Relaxed structures from a DFT study of an As vacancy near the interface of pseudomorphic In0.5Ga0.5P on GaAs(001)

They can include metastable forms and reference structures, such as a clean host or a free molecule. Learned potentials proposed many of the starting structures, and made any amorphous part.

A periodic cell (As47Ga76In20P48, charge -3), relaxed in r2SCAN:
191
Lattice="11.3359 0 0 0 11.3359 0 0 0 33.8213" pbc="T T T"
Ga 2.821 2.824 0.642
Ga 8.491 2.826 0.642
Ga 2.824 8.493 0.642
Ga 8.492 8.494 0.642
Ga 5.656 5.657 0.672
Ga 11.325 5.66 0.676
Ga 5.659 11.325 0.676
Ga 11.327 11.327 0.67
As 1.391 1.426 2.065
As 7.063 1.429 2.067
As 4.249 4.217 2.063
As 9.916 4.22 2.067
As 1.394 7.098 2.067
As 7.06 7.095 2.063
As 4.251 9.884 2.067
As 9.922 9.889 2.063
Ga 5.646 2.816 3.521
Ga 11.318 2.818 3.521
Ga 2.815 5.648 3.481
Ga 8.478 5.652 3.482
Ga 5.65 8.48 3.522
Ga 11.323 8.493 3.521
Ga 2.817 11.32 3.481
Ga 8.492 11.324 3.481
As 4.221 1.394 4.904
As 9.895 1.399 4.911
As 1.405 4.235 4.903
As 7.06 4.244 4.905
As 4.229 7.049 4.905
As 9.896 7.063 4.895
As 1.41 9.911 4.91
As 7.074 9.911 4.895
Ga 8.463 2.816 6.348
Ga 11.308 5.644 6.335
Ga 2.814 8.467 6.346
Ga 8.482 8.484 6.334
Ga 5.643 11.31 6.336
Ga 0.004 0.006 6.354
Ga 2.811 2.813 6.363
Ga 5.625 5.626 6.369
As 7.023 1.41 7.74
As 9.888 4.233 7.733
As 1.405 7.028 7.736
As 7.059 7.063 7.734
As 4.235 9.887 7.733
As 9.907 9.908 7.72
As 1.405 1.41 7.777
As 4.216 4.215 7.785
Ga 11.331 8.472 9.132
Ga 8.472 11.334 9.135
Ga 2.905 0.024 9.214
Ga 0.023 2.909 9.214
Ga 8.463 5.639 9.178
Ga 5.638 8.465 9.178
Ga 5.556 2.727 9.263
Ga 2.724 5.561 9.26
As 9.889 1.416 10.51
As 9.9 7.083 10.546
As 1.414 9.883 10.507
As 7.079 9.899 10.547
As 7.029 4.222 10.575
As 4.224 7.033 10.574
As 4.073 1.492 10.749
As 1.49 4.076 10.745
Ga 5.633 0.032 11.893
Ga 0.055 0.05 11.896
Ga 0.032 5.636 11.891
Ga 8.5 2.832 11.976
Ga 2.831 8.5 11.976
Ga 8.497 8.498 11.981
Ga 5.567 5.57 12.064
As 4.062 4.082 13.275
As 9.938 9.951 13.338
Ga 1.353 1.339 13.447
As 7.07 1.415 13.378
As 9.891 4.324 13.367
As 1.425 7.06 13.379
As 7.068 7.055 13.365
As 4.307 9.906 13.369
Ga 2.938 0.08 14.728
Ga 0.084 2.946 14.675
Ga 5.633 2.925 14.71
Ga 0.035 8.538 14.74
Ga 8.539 0.039 14.781
Ga 2.926 5.636 14.754
Ga 8.501 5.703 14.803
Ga 5.703 8.502 14.76
As 4.336 1.465 16.222
As 9.989 1.505 16.158
As 7.091 4.243 16.203
As 1.427 4.3 16.221
As 4.28 7.128 16.206
As 9.959 7.142 16.199
As 1.467 9.947 16.165
As 7.108 9.925 16.196
Ga 0.033 0.033 17.545
Ga 5.717 0.037 17.601
Ga 2.854 2.854 17.592
Ga 8.541 2.853 17.605
Ga 0.037 5.716 17.602
Ga 5.69 5.69 17.583
Ga 2.853 8.538 17.61
Ga 8.53 8.532 17.617
P 1.497 1.354 18.924
P 7.19 1.357 18.95
P 4.213 4.359 18.932
P 9.889 4.368 18.933
P 7.166 7.024 18.933
P 4.223 10.035 18.932
P 9.897 10.041 18.921
P 1.502 7.044 18.953
Ga 2.857 0.027 20.349
In 0.025 2.856 20.319
In 5.691 2.856 20.322
In 0.021 8.541 20.334
In 5.687 8.524 20.326
Ga 8.541 0.025 20.361
Ga 2.857 5.691 20.355
Ga 8.524 5.69 20.355
P 4.143 1.457 21.779
P 9.82 1.458 21.787
P 1.569 4.254 21.779
P 7.235 4.255 21.781
P 4.144 7.123 21.783
P 9.81 7.127 21.779
P 1.572 9.932 21.786
P 7.24 9.923 21.777
In 0.022 0.021 23.182
In 5.686 0.016 23.168
Ga 2.853 2.853 23.2
Ga 8.52 2.852 23.201
In 0.016 5.685 23.169
In 5.685 5.684 23.174
Ga 2.851 8.521 23.201
Ga 8.518 8.519 23.201
P 1.554 1.435 24.628
P 7.217 1.43 24.621
P 4.15 4.269 24.625
P 9.818 4.27 24.623
P 1.549 7.099 24.622
P 7.217 7.099 24.624
P 4.152 9.937 24.623
P 9.818 9.937 24.624
Ga 2.847 0.012 26.034
Ga 8.512 0.011 26.032
In 0.01 2.846 26.045
In 5.678 2.842 26.043
Ga 2.844 5.68 26.032
Ga 8.512 5.679 26.033
In 0.01 8.511 26.043
In 5.678 8.511 26.044
P 4.144 1.415 27.468
P 9.81 1.415 27.466
P 1.542 4.272 27.466
P 7.21 4.271 27.465
P 4.142 7.083 27.467
P 9.811 7.083 27.467
P 1.543 9.939 27.465
P 7.211 9.939 27.465
In 0.003 0.003 28.913
In 5.672 0.002 28.915
Ga 2.837 2.838 28.865
Ga 8.505 2.838 28.864
In 0.003 5.671 28.915
In 5.67 5.67 28.915
Ga 2.837 8.506 28.864
Ga 8.505 8.507 28.864
P 1.549 1.446 30.307
P 7.217 1.446 30.307
P 4.121 4.226 30.309
P 9.789 4.227 30.308
P 1.549 7.114 30.307
P 7.217 7.114 30.307
P 4.122 9.894 30.308
P 9.79 9.895 30.307
Ga 2.829 5.665 31.712
Ga 8.497 5.665 31.711
Ga 2.83 11.333 31.711
Ga 8.498 11.333 31.711
In 5.662 2.828 31.76
In 11.331 2.83 31.759
In 5.663 8.497 31.76
In 11.331 8.497 31.759
P 4.183 1.319 33.155
P 9.851 1.322 33.152
P 1.471 4.337 33.154
P 7.14 4.337 33.152
P 4.183 6.989 33.153
P 9.851 6.99 33.154
P 1.474 10.004 33.151
P 7.141 10.005 33.153

A periodic cell (As47Ga76In20P48, charge -3), relaxed in r2SCAN:
191
Lattice="11.3359 0 0 0 11.3359 0 0 0 33.8213" pbc="T T T"
Ga 2.817 2.853 0.636
Ga 8.484 2.851 0.639
Ga 2.817 8.519 0.639
Ga 8.485 8.52 0.638
Ga 5.651 0.017 0.672
Ga 11.317 0.017 0.669
Ga 5.65 5.684 0.671
Ga 11.319 5.686 0.671
As 1.381 1.463 2.06
As 7.052 1.46 2.068
As 4.241 4.251 2.068
As 9.909 4.251 2.066
As 1.384 7.128 2.069
As 7.051 7.129 2.064
As 4.24 9.92 2.067
As 9.908 9.919 2.068
Ga 2.806 0.028 3.47
Ga 8.479 0.024 3.48
Ga 5.644 2.857 3.519
Ga 11.313 2.857 3.516
Ga 2.811 5.691 3.48
Ga 8.478 5.692 3.474
Ga 5.645 8.525 3.516
Ga 11.313 8.526 3.519
As 4.21 1.439 4.9
As 9.889 1.438 4.904
As 1.393 4.284 4.905
As 7.063 4.288 4.902
As 4.219 7.108 4.905
As 9.885 7.104 4.902
As 1.392 9.963 4.9
As 7.059 9.954 4.905
Ga 5.627 0.029 6.338
Ga 2.8 2.861 6.347
Ga 8.474 2.865 6.34
Ga 5.638 5.695 6.343
Ga 11.305 5.696 6.343
Ga 2.805 8.543 6.334
Ga 8.475 8.532 6.34
Ga 11.309 0.034 6.35
As 7.035 1.455 7.727
As 4.216 4.285 7.744
As 9.894 4.276 7.746
As 1.381 7.137 7.728
As 7.052 7.118 7.742
As 9.884 9.954 7.744
As 1.39 1.445 7.758
As 4.215 9.955 7.754
Ga 2.802 0.032 9.223
Ga 8.45 0.044 9.167
Ga 5.622 2.859 9.189
Ga 11.308 2.862 9.205
Ga 2.79 5.72 9.167
Ga 8.471 5.699 9.182
Ga 5.635 8.536 9.185
Ga 11.312 8.549 9.189
As 4.198 1.483 10.621
As 9.842 1.453 10.563
As 1.382 4.327 10.563
As 7.044 4.282 10.572
As 4.211 7.13 10.586
As 9.887 7.128 10.573
As 1.352 9.972 10.623
As 7.042 9.958 10.586
Ga 5.63 0.046 12.033
Ga 8.517 2.937 12.039
Ga 5.646 5.706 12.01
Ga 11.233 5.653 12.035
Ga 2.788 8.54 12.037
Ga 8.465 8.525 12.014
Ga 11.247 0.102 12.074
Ga 2.736 2.923 12.077
Ga 1.461 1.373 13.398
As 7.114 1.422 13.411
As 4.251 4.307 13.413
As 1.409 7.052 13.411
As 7.095 7.072 13.412
As 9.867 9.923 13.413
As 10.076 4.097 13.489
As 4.197 9.976 13.455
Ga 5.665 2.834 14.787
Ga 8.589 5.58 14.752
Ga 0 8.504 14.787
Ga 5.661 8.508 14.795
Ga 8.57 0.063 14.921
Ga 2.771 5.598 14.921
Ga 2.757 0.077 14.955
As 10.145 1.563 16.045
As 1.285 4.008 16.044
As 7.117 4.206 16.21
As 4.267 7.089 16.224
As 9.956 7.06 16.21
As 7.091 9.891 16.223
As 4.307 1.443 16.289
As 1.4 9.855 16.288
Ga 8.61 2.742 17.546
Ga 0.09 5.555 17.513
Ga 11.273 0.032 17.561
Ga 2.804 2.898 17.593
Ga 5.698 5.645 17.592
Ga 8.527 8.471 17.624
Ga 5.709 11.326 17.636
Ga 2.84 8.46 17.669
P 1.487 1.317 18.919
P 7.198 1.318 18.944
P 4.22 4.329 18.948
P 9.885 4.314 18.906
P 1.482 6.938 18.942
P 7.16 6.981 18.943
P 9.873 9.981 18.946
P 4.206 9.992 18.954
In 0.016 2.817 20.308
In 5.698 2.814 20.315
Ga 8.534 5.636 20.339
In 0.018 8.47 20.314
In 5.683 8.486 20.336
Ga 2.833 0.001 20.351
Ga 2.856 5.646 20.368
Ga 8.524 11.312 20.369
P 4.135 1.427 21.779
P 9.81 1.424 21.788
P 1.558 4.213 21.787
P 7.234 4.22 21.781
P 4.133 7.092 21.794
P 9.8 7.084 21.781
P 1.556 9.885 21.778
P 7.225 9.887 21.795
Ga 2.846 2.822 23.2
Ga 8.517 2.822 23.2
In 0.013 5.653 23.168
In 5.685 5.652 23.169
Ga 2.842 8.496 23.202
Ga 8.514 8.485 23.201
In 0.014 11.321 23.17
In 5.673 11.328 23.171
P 1.542 1.405 24.628
P 7.207 1.409 24.626
P 4.141 4.248 24.627
P 9.809 4.247 24.629
P 1.538 7.077 24.626
P 7.208 7.073 24.629
P 4.138 9.918 24.63
P 9.808 9.914 24.627
In 0.006 2.827 26.04
In 5.673 2.829 26.041
Ga 2.839 5.665 26.03
Ga 8.508 5.662 26.033
In 0.004 8.496 26.041
In 5.672 8.496 26.04
Ga 2.838 11.333 26.035
Ga 8.505 11.331 26.03
P 4.133 1.409 27.472
P 9.8 1.407 27.47
P 1.534 4.262 27.468
P 7.201 4.262 27.47
P 4.133 7.077 27.47
P 9.801 7.076 27.471
P 1.532 9.93 27.471
P 7.2 9.93 27.469
In 5.665 0.001 28.911
In 11.333 0.002 28.912
Ga 2.831 2.838 28.864
Ga 8.499 2.837 28.863
In 5.665 5.67 28.911
In 11.334 5.669 28.91
Ga 2.831 8.506 28.863
Ga 8.499 8.505 28.863
P 1.539 1.451 30.311
P 7.207 1.451 30.31
P 4.112 4.235 30.312
P 9.78 4.234 30.311
P 1.539 7.119 30.31
P 7.207 7.119 30.311
P 4.111 9.902 30.312
P 9.779 9.902 30.312
Ga 2.823 0.011 31.71
Ga 8.491 0.011 31.709
Ga 2.823 5.68 31.709
Ga 8.492 5.678 31.709
In 5.659 2.843 31.755
In 11.326 2.844 31.756
In 5.658 8.511 31.756
In 11.326 8.511 31.755
P 4.175 1.343 33.156
P 9.841 1.342 33.155
P 1.463 4.359 33.154
P 7.131 4.356 33.155
P 4.174 7.01 33.156
P 9.842 7.01 33.156
P 1.462 10.024 33.155
P 7.131 10.025 33.156

A periodic cell (As47Ga76In20P48, charge -3), relaxed in r2SCAN:
191
Lattice="11.3359 0 0 0 11.3359 0 0 0 33.8213" pbc="T T T"
Ga 2.851 2.818 0.636
Ga 8.517 2.818 0.639
Ga 2.849 8.486 0.639
Ga 8.518 8.486 0.638
Ga 0.016 5.653 0.672
Ga 5.683 5.652 0.67
Ga 0.015 11.318 0.669
Ga 5.684 11.321 0.671
As 1.428 1.416 2.059
As 7.093 1.419 2.069
As 4.283 4.209 2.067
As 9.951 4.208 2.066
As 1.425 7.087 2.069
As 7.094 7.086 2.064
As 4.283 9.877 2.065
As 9.951 9.876 2.067
Ga 0.026 2.807 3.509
Ga 5.689 2.812 3.519
Ga 2.856 5.645 3.477
Ga 8.523 5.647 3.474
Ga 0.022 8.481 3.52
Ga 5.69 8.48 3.513
Ga 2.855 11.314 3.473
Ga 8.525 11.314 3.477
As 4.269 1.381 4.902
As 9.95 1.381 4.898
As 1.45 4.223 4.898
As 7.119 4.233 4.903
As 9.94 7.048 4.903
As 4.274 7.052 4.9
As 1.449 9.904 4.902
As 7.115 9.899 4.901
Ga 2.86 2.801 6.345
Ga 8.542 2.806 6.331
Ga 0.028 5.627 6.335
Ga 5.694 5.64 6.341
Ga 2.864 8.476 6.337
Ga 8.53 8.476 6.337
Ga 0.033 11.31 6.348
Ga 5.694 11.307 6.34
As 7.133 1.385 7.723
As 4.286 4.215 7.741
As 1.45 7.038 7.722
As 7.115 7.056 7.741
As 4.277 9.892 7.744
As 9.954 9.883 7.741
As 1.441 1.393 7.757
As 9.956 4.213 7.752
Ga 0.03 2.803 9.22
Ga 5.721 2.793 9.161
Ga 2.857 5.625 9.184
Ga 8.535 5.635 9.185
Ga 0.041 8.449 9.161
Ga 5.698 8.472 9.181
Ga 2.861 11.309 9.203
Ga 8.545 11.313 9.184
As 4.332 1.387 10.556
As 9.969 1.355 10.617
As 1.479 4.201 10.615
As 7.125 4.211 10.585
As 4.283 7.046 10.57
As 9.958 7.046 10.585
As 1.449 9.837 10.556
As 7.125 9.886 10.57
Ga 8.538 2.789 12.036
Ga 0.045 5.632 12.031
Ga 5.706 5.649 12.01
Ga 2.934 8.517 12.034
Ga 8.522 8.466 12.015
Ga 5.653 11.235 12.031
Ga 2.928 2.744 12.063
Ga 0.093 11.242 12.06
As 7.065 1.397 13.411
Ga 1.371 1.462 13.356
As 4.294 4.265 13.412
As 1.434 7.101 13.41
As 7.08 7.087 13.414
As 9.91 9.881 13.412
As 9.957 4.216 13.453
As 4.084 10.089 13.48
Ga 5.576 8.594 14.712
Ga 8.503 0.001 14.832
Ga 2.833 5.667 14.831
Ga 8.504 5.666 14.842
Ga 0.073 2.761 14.898
Ga 5.606 2.778 14.878
Ga 0.057 8.563 14.878
As 4.059 1.329 16.063
As 1.521 10.095 16.063
As 7.057 4.234 16.227
As 9.925 7.124 16.226
As 4.241 7.153 16.212
As 7.025 9.921 16.212
As 9.894 1.44 16.285
As 1.404 4.268 16.285
Ga 5.565 0.093 17.523
Ga 2.9 2.812 17.598
Ga 5.645 5.699 17.595
Ga 11.329 5.707 17.64
Ga 8.471 8.527 17.627
Ga 2.74 8.601 17.555
Ga 0.025 11.272 17.565
Ga 8.463 2.838 17.673
P 1.462 1.342 18.925
P 7.085 1.335 18.948
P 7.125 7.017 18.946
P 4.17 10.029 18.916
P 9.835 10.019 18.947
P 4.183 4.368 18.95
P 9.849 4.351 18.96
P 1.466 7.052 18.95
Ga 2.816 0.017 20.341
In 0.002 2.833 20.325
In 5.643 2.857 20.34
In 5.636 8.534 20.313
In 11.313 8.528 20.341
Ga 8.47 0.014 20.354
Ga 2.82 5.7 20.356
Ga 8.487 5.683 20.37
P 4.101 1.446 21.79
P 9.772 1.445 21.782
P 1.538 4.249 21.784
P 7.202 4.246 21.796
P 4.111 7.125 21.789
P 9.776 7.115 21.796
P 1.536 9.922 21.791
P 7.194 9.91 21.789
In 5.652 0.014 23.172
In 11.322 0.016 23.173
Ga 2.821 2.846 23.203
Ga 8.495 2.843 23.204
In 5.655 5.685 23.174
In 11.328 5.676 23.174
Ga 2.821 8.518 23.204
Ga 8.486 8.513 23.206
P 1.525 1.423 24.633
P 7.196 1.419 24.63
P 4.128 4.261 24.629
P 9.797 4.259 24.631
P 1.528 7.089 24.63
P 7.194 7.088 24.634
P 4.126 9.932 24.633
P 9.795 9.929 24.629
Ga 2.827 0.007 26.036
Ga 8.497 0.004 26.034
In 5.663 2.84 26.042
In 11.331 2.84 26.047
Ga 2.829 5.673 26.034
Ga 8.498 5.672 26.035
In 5.661 8.51 26.044
In 11.33 8.508 26.042
P 4.134 1.408 27.472
P 9.802 1.406 27.473
P 1.535 4.261 27.474
P 7.202 4.26 27.473
P 4.134 7.075 27.472
P 9.803 7.075 27.471
P 1.533 9.928 27.473
P 7.202 9.929 27.473
In 5.669 0 28.912
Ga 2.836 2.832 28.866
Ga 8.504 2.831 28.865
In 0.002 5.667 28.913
In 5.67 5.667 28.912
Ga 2.835 8.5 28.865
Ga 8.504 8.499 28.865
In 0.001 11.335 28.914
P 1.555 1.435 30.313
P 7.223 1.435 30.312
P 4.128 4.219 30.312
P 9.796 4.218 30.312
P 1.555 7.103 30.313
P 7.223 7.103 30.313
P 4.127 9.886 30.311
P 9.795 9.886 30.312
Ga 2.843 5.659 31.71
Ga 8.511 5.658 31.71
Ga 2.843 11.326 31.71
Ga 8.511 11.327 31.71
In 0.008 2.826 31.757
In 5.677 2.826 31.755
In 0.008 8.493 31.755
In 5.676 8.494 31.756
P 4.205 1.312 33.155
P 9.871 1.312 33.156
P 1.493 4.328 33.156
P 7.161 4.327 33.156
P 4.203 6.98 33.156
P 9.872 6.98 33.156
P 1.492 9.994 33.155
P 7.161 9.995 33.156

A periodic cell (As47Ga76In20P48, charge -2, net moment 1 μB), relaxed in r2SCAN:
191
Lattice="11.3359 0 0 0 11.3359 0 0 0 33.8213" pbc="T T T"
Ga 2.819 2.821 0.641
Ga 8.489 2.823 0.638
Ga 2.821 8.49 0.638
Ga 8.489 8.491 0.64
Ga 5.654 5.655 0.67
Ga 11.322 5.657 0.673
Ga 5.656 11.323 0.674
Ga 11.324 11.324 0.667
As 1.386 1.421 2.067
As 7.06 1.426 2.067
As 4.247 4.215 2.064
As 9.913 4.216 2.067
As 1.392 7.094 2.067
As 7.057 7.092 2.064
As 4.248 9.881 2.067
As 9.918 9.887 2.064
Ga 5.644 2.813 3.516
Ga 11.311 2.813 3.517
Ga 2.812 5.645 3.475
Ga 8.476 5.647 3.476
Ga 5.645 8.477 3.517
Ga 11.319 8.488 3.515
Ga 2.812 11.314 3.476
Ga 8.486 11.32 3.474
As 4.216 1.39 4.9
As 9.887 1.394 4.912
As 1.401 4.231 4.9
As 7.057 4.24 4.905
As 4.225 7.046 4.905
As 9.893 7.058 4.893
As 1.404 9.902 4.911
As 7.069 9.907 4.894
Ga 2.806 2.809 6.35
Ga 8.455 2.81 6.346
Ga 11.305 5.638 6.325
Ga 2.808 8.459 6.344
Ga 8.476 8.478 6.323
Ga 5.636 11.307 6.326
Ga 11.329 11.331 6.343
Ga 5.624 5.626 6.359
As 7.008 1.406 7.744
As 9.884 4.231 7.731
As 1.401 7.015 7.741
As 7.056 7.061 7.733
As 4.231 9.884 7.731
As 9.897 9.898 7.717
As 1.397 1.402 7.763
As 4.212 4.213 7.776
Ga 11.319 8.459 9.121
Ga 8.457 11.323 9.122
Ga 2.885 0.014 9.194
Ga 0.013 2.889 9.194
Ga 8.458 5.634 9.171
Ga 5.632 8.462 9.171
Ga 5.546 2.74 9.258
Ga 2.737 5.552 9.255
As 9.873 1.41 10.493
As 9.897 7.072 10.548
As 1.405 9.872 10.493
As 7.066 9.898 10.549
As 7.026 4.223 10.575
As 4.224 7.033 10.575
As 4.062 1.474 10.739
As 1.472 4.068 10.735
Ga 0.042 0.044 11.864
Ga 5.631 0.034 11.912
Ga 0.034 5.636 11.91
Ga 8.493 2.82 11.963
Ga 2.819 8.495 11.964
Ga 8.5 8.502 11.98
Ga 5.572 5.575 12.061
Ga 1.394 1.375 13.342
As 4.068 4.087 13.268
As 9.945 9.959 13.331
As 7.07 1.418 13.381
As 9.905 4.296 13.358
As 1.429 7.061 13.382
As 7.074 7.062 13.362
As 4.28 9.921 13.362
Ga 0.096 2.948 14.732
Ga 5.64 2.939 14.707
Ga 0.037 8.543 14.734
Ga 8.541 0.038 14.775
Ga 2.945 0.1 14.782
Ga 2.94 5.643 14.75
Ga 8.514 5.703 14.818
Ga 5.702 8.514 14.775
As 4.348 1.489 16.231
As 9.997 1.494 16.157
As 7.096 4.249 16.202
As 1.452 4.309 16.227
As 4.285 7.132 16.206
As 9.967 7.149 16.197
As 7.115 9.933 16.195
As 1.461 9.96 16.16
Ga 0.036 0.035 17.566
Ga 5.723 0.035 17.61
Ga 2.864 2.863 17.62
Ga 8.548 2.865 17.61
Ga 0.036 5.721 17.61
Ga 5.698 5.697 17.594
Ga 2.866 8.548 17.613
Ga 8.534 8.534 17.625
P 1.501 1.358 18.93
P 7.198 1.364 18.943
P 4.224 4.367 18.939
P 9.896 4.372 18.933
P 7.172 7.029 18.935
P 1.507 7.052 18.945
P 4.229 10.04 18.934
P 9.9 10.041 18.925
In 0.029 2.86 20.333
In 5.699 2.86 20.333
In 0.025 8.541 20.343
In 5.692 8.527 20.337
Ga 2.861 0.03 20.36
Ga 8.544 0.028 20.368
Ga 2.862 5.701 20.363
Ga 8.528 5.693 20.363
P 4.149 1.459 21.779
P 9.822 1.46 21.788
P 1.573 4.262 21.779
P 7.241 4.26 21.783
P 4.147 7.127 21.786
P 9.814 7.128 21.78
P 1.575 9.935 21.786
P 7.244 9.928 21.777
In 0.024 0.022 23.189
In 5.689 0.018 23.178
Ga 2.856 2.857 23.204
Ga 8.523 2.854 23.208
In 0.019 5.687 23.179
In 5.688 5.686 23.182
Ga 2.854 8.524 23.208
Ga 8.521 8.522 23.206
P 1.557 1.439 24.627
P 7.22 1.434 24.623
P 4.152 4.27 24.625
P 9.821 4.271 24.625
P 1.552 7.102 24.623
P 7.22 7.102 24.624
P 4.154 9.939 24.625
P 9.82 9.938 24.624
Ga 2.848 0.014 26.037
Ga 8.514 0.012 26.036
In 0.012 2.846 26.049
In 5.679 2.844 26.049
Ga 2.845 5.681 26.036
Ga 8.514 5.681 26.037
In 0.011 8.512 26.049
In 5.679 8.513 26.049
P 4.145 1.416 27.469
P 9.812 1.415 27.467
P 1.544 4.274 27.467
P 7.212 4.273 27.466
P 4.144 7.083 27.468
P 9.812 7.083 27.468
P 1.544 9.941 27.465
P 7.212 9.941 27.466
In 0.003 0.002 28.916
In 5.672 0.002 28.917
Ga 2.838 2.838 28.866
Ga 8.505 2.838 28.865
In 0.003 5.67 28.917
In 5.67 5.67 28.917
Ga 2.837 8.506 28.866
Ga 8.505 8.506 28.866
P 1.549 1.445 30.308
P 7.217 1.446 30.308
P 4.121 4.226 30.31
P 9.789 4.226 30.309
P 1.549 7.113 30.308
P 7.217 7.113 30.308
P 4.122 9.894 30.309
P 9.789 9.894 30.309
Ga 2.828 5.663 31.712
Ga 8.496 5.664 31.711
Ga 2.829 11.331 31.71
Ga 8.496 11.332 31.71
In 5.661 2.826 31.76
In 11.33 2.828 31.758
In 5.662 8.495 31.759
In 11.33 8.495 31.758
P 4.181 1.318 33.157
P 9.849 1.32 33.153
P 1.469 4.335 33.156
P 7.139 4.335 33.153
P 4.181 6.987 33.154
P 9.849 6.988 33.155
P 1.471 10.002 33.152
P 7.139 10.003 33.154

A periodic cell (As47Ga76In20P48, charge -2, net moment 1 μB), relaxed in r2SCAN:
191
Lattice="11.3359 0 0 0 11.3359 0 0 0 33.8213" pbc="T T T"
Ga 8.488 2.848 0.64
Ga 2.82 2.851 0.638
Ga 2.82 8.517 0.64
Ga 8.488 8.517 0.639
Ga 5.654 0.015 0.672
Ga 11.321 0.015 0.671
Ga 5.654 5.682 0.672
Ga 11.323 5.683 0.672
As 1.386 1.46 2.067
As 7.056 1.456 2.072
As 4.245 4.249 2.072
As 9.913 4.248 2.071
As 1.389 7.125 2.072
As 7.056 7.125 2.07
As 4.244 9.916 2.071
As 9.912 9.915 2.072
Ga 2.812 0.023 3.471
Ga 8.483 0.02 3.48
Ga 5.649 2.853 3.518
Ga 11.317 2.854 3.518
Ga 2.816 5.688 3.48
Ga 8.484 5.688 3.474
Ga 5.65 8.521 3.517
Ga 11.318 8.522 3.518
As 4.219 1.434 4.906
As 9.893 1.432 4.911
As 1.4 4.282 4.911
As 7.07 4.282 4.907
As 4.224 7.104 4.911
As 9.892 7.098 4.908
As 1.398 9.956 4.905
As 7.064 9.95 4.911
Ga 5.635 0.025 6.341
Ga 11.315 0.027 6.347
Ga 2.809 2.857 6.344
Ga 8.48 2.859 6.341
Ga 5.646 5.69 6.34
Ga 11.313 5.692 6.345
Ga 2.811 8.538 6.337
Ga 8.481 8.526 6.337
As 7.044 1.448 7.741
As 4.226 4.279 7.747
As 1.388 7.131 7.741
As 7.06 7.112 7.745
As 9.892 9.945 7.748
As 1.395 1.441 7.758
As 9.904 4.267 7.753
As 4.216 9.954 7.761
Ga 2.802 0.034 9.22
Ga 8.464 0.032 9.169
Ga 5.631 2.858 9.191
Ga 11.32 2.853 9.204
Ga 2.804 5.709 9.167
Ga 8.481 5.691 9.176
Ga 5.64 8.532 9.175
Ga 11.313 8.542 9.193
As 9.864 1.442 10.579
As 4.197 1.482 10.628
As 1.395 4.31 10.576
As 7.062 4.274 10.579
As 4.223 7.123 10.583
As 9.896 7.111 10.579
As 7.049 9.948 10.584
As 1.355 9.975 10.631
Ga 5.644 0.049 12.017
Ga 8.521 2.909 12.04
Ga 5.663 5.708 12
Ga 11.261 5.65 12.035
Ga 2.786 8.525 12.02
Ga 8.464 8.511 12.005
Ga 11.229 0.05 12.102
Ga 2.787 2.946 12.1
Ga 1.403 1.441 13.406
As 7.111 1.417 13.413
As 4.273 4.332 13.427
As 1.414 7.056 13.413
As 7.097 7.072 13.412
As 9.843 9.903 13.43
As 4.206 9.967 13.42
As 10.055 4.119 13.488
Ga 5.676 2.843 14.783
Ga 8.577 5.592 14.788
Ga 5.661 8.508 14.807
Ga 11.327 8.492 14.785
Ga 2.807 0.023 14.941
Ga 8.556 0.06 14.928
Ga 2.775 5.612 14.925
As 10.132 1.563 16.033
As 1.287 4.021 16.03
As 7.108 4.212 16.22
As 4.261 7.101 16.226
As 9.949 7.068 16.221
As 7.079 9.896 16.226
As 4.288 1.46 16.263
As 1.381 9.872 16.265
Ga 8.607 2.75 17.548
Ga 0.08 5.556 17.514
Ga 11.268 0.047 17.564
Ga 2.788 2.899 17.595
Ga 5.688 5.653 17.603
Ga 8.517 8.48 17.636
Ga 5.69 11.326 17.635
Ga 2.839 8.477 17.669
P 1.478 1.324 18.916
P 7.183 1.328 18.929
P 4.207 4.332 18.94
P 9.882 4.315 18.904
P 1.473 6.952 18.926
P 7.152 6.988 18.944
P 9.867 9.992 18.939
P 4.195 10.002 18.954
In 0.01 2.822 20.318
In 5.689 2.822 20.318
Ga 8.529 5.64 20.342
In 0.009 8.476 20.317
In 5.676 8.492 20.343
Ga 2.823 0.009 20.359
Ga 2.847 5.657 20.364
Ga 8.512 11.321 20.365
P 4.13 1.433 21.776
P 9.799 1.427 21.781
P 1.552 4.224 21.78
P 7.228 4.226 21.776
P 4.125 7.096 21.788
P 9.795 7.088 21.776
P 1.547 9.89 21.773
P 7.218 9.896 21.789
Ga 2.841 2.83 23.2
Ga 8.509 2.826 23.201
In 0.006 5.659 23.173
In 5.678 5.658 23.171
Ga 2.835 8.5 23.203
Ga 8.508 8.491 23.2
In 0.005 11.326 23.172
In 5.668 11.334 23.176
P 1.537 1.411 24.621
P 7.203 1.414 24.624
P 9.804 4.25 24.625
P 4.137 4.252 24.624
P 1.534 7.081 24.624
P 7.204 7.078 24.624
P 4.133 9.92 24.626
P 9.802 9.916 24.623
Ga 2.833 0.001 26.034
In 0.002 2.83 26.041
In 5.669 2.833 26.044
Ga 2.835 5.668 26.032
Ga 8.503 5.666 26.033
In 0 8.5 26.044
In 5.668 8.5 26.041
Ga 8.501 11.334 26.031
P 4.13 1.41 27.469
P 9.799 1.408 27.467
P 1.531 4.264 27.466
P 7.199 4.264 27.469
P 4.131 7.078 27.468
P 9.798 7.077 27.469
P 1.53 9.933 27.469
P 7.198 9.932 27.467
In 5.663 0.003 28.912
In 11.331 0.004 28.913
Ga 2.829 2.839 28.864
Ga 8.498 2.838 28.863
In 5.664 5.672 28.912
In 11.332 5.67 28.912
Ga 2.829 8.507 28.864
Ga 8.497 8.506 28.864
P 1.539 1.451 30.312
P 7.207 1.451 30.311
P 4.112 4.234 30.312
P 9.78 4.233 30.312
P 1.54 7.119 30.311
P 7.207 7.119 30.312
P 4.111 9.902 30.313
P 9.779 9.901 30.312
Ga 2.824 0.01 31.711
Ga 8.492 0.01 31.71
Ga 2.825 5.679 31.71
Ga 8.493 5.678 31.71
In 5.659 2.843 31.755
In 11.327 2.843 31.756
In 5.659 8.511 31.756
In 11.327 8.511 31.755
P 4.177 1.341 33.159
P 9.844 1.34 33.158
P 1.466 4.356 33.158
P 7.133 4.354 33.158
P 4.176 7.008 33.159
P 9.845 7.008 33.159
P 1.465 10.022 33.159
P 7.133 10.023 33.158
